Calculated properties

pair of neutral I and Ir atoms in vacuum, lowest-lying state found, classical elastic scattering, repulsive part of the interaction, vs. relative kinetic energy by scalar-relativistic PBE0 (remark: not checked against measurements) → σ_m at 100 eV 5.71 Å², σ_m at 300 eV 3.81 Å², σ_m at 1000 eV 2.21 Å², σ_m at 3000 eV 1.24 Å²
4H-carborundum, barium substituting for carbon, site 2b, first coordination shell 4 × Si, average site–Si distance 1.88 Å by HSE06 → nearest-neighbour distance d_NN of Ba (neighbour: Si), charge +2 2.74 Å, magnitude of the Ba displacement from its lattice site for defect charge +2 0.03 Å, nearest-neighbour distance d_NN of Ba (neighbour: Si), charge +1 2.75 Å, magnitude of the Ba displacement from its lattice site for defect charge +1 0.01 Å, nearest-neighbour distance d_NN of Ba (neighbour: Si), charge 0 2.76 Å, magnitude of the Ba displacement from its lattice site for defect charge 0 0.06 Å
amorphous InGaZnO4 quenched at 270 K/ps, O atom (bonded to 1 Ga and 2 Zn at 1.83 to 1.91 Å), undefected host, quenched structure no. 3 by r2SCAN (remark: such values missed their lab check; a learned potential made the glass) → C_Q(¹⁷O) 5.18 MHz, quadrupolar asymmetry 0.58
cubic Sc3TlB [Pm-3m, cubic], relaxed using the r2SCAN functional by r2SCAN + Boltzmann transport with a constant mean free path (remark: this method missed its lab check) → n_H(295 K) from the magnitude of the mean Hall coefficient 1.08 ×10²² cm⁻³, Hall mobility per nm of mean free path at 295 K 3.05 cm² V⁻¹ s⁻¹
α-cristobalite SiO2(101) with 4.9 Q3 silanols (single Si-OH) per nm², reaction O-Mo(NMe2)3* → O-MoH(NMe2)2* + MeN=CH2 (β-hydride elimination; following O-H* + Mo(NMe2)4 → O-Mo(NMe2)3* + HNMe2; the grafted Mo is bonded to one O of the surface), 1.63 nm² surface cell by r2SCAN+rVV10 → zero-point vibrational energy correction to the barrier height -0.11 eV
formation of cyclo[CCH(O)CH2CH2CCHCH2CH]* and H* from cyclo[CCH(O)CH2CH2CCHCH2CH2]* on the Rh(211) facet by rev-vdW-DF2 (remark: this method missed its lab check) → forward barrier E_a,fwd, referenced to the adsorbed reactant 0.23 eV
the gas-phase dissociative ionization e⁻ + Si(OtBu)3 → Si(OtBu)2 + OtBu⁺ (rearranged) + 2 e⁻ by ωB97M-V//ωB97X-D3(BJ) (remark: not checked against measurements) → thermodynamic threshold energy at 0 K 8.64 eV
rutile tin(IV) oxide [P42/mnm, tetragonal], sodium substituting for tin, defect charge -3, conc. 1E20 cm-3, temp. 300 K, relaxation-time approx., w/o free-carrier scattering by HSE06 (partly with r2SCAN force constants) + T-matrix and Boltzmann transport (remark: the same calculation in r2SCAN missed its lab check on dopants that give free carriers; the defect's scattering is probably a little low; the change in the bonds probably reaches beyond the atoms calculated) → cut-off frequency below which phonon modes account for 50% of the lattice heat conduction 2.4 THz, phonon mean-free-path threshold below which 50% of heat conduction occurs 87 nm